At the BEEF-vdW level, UNi2In (Fm-3m) (+3.6% biaxial strain in the (001) plane) shows a lowest zone-center optical phonon frequency (negative if imaginary) of 12.98 cm⁻¹.
At the MVS level, cupric oxide (R3m) shows a mean density of states in a window of roughly ±0.2 eV centred on EF of 1.148 states/eV per atom.
At the r2SCAN+D3(BJ) level, C2H6N4Se2 (P2_1/c) (at 1.5 GPa) shows a computed direct band gap of 1.373 eV.
According to PBEsol, LaEuAg2Cu2Ge4 (C222) has an average volume per atom of 18.8 Å^3/atom.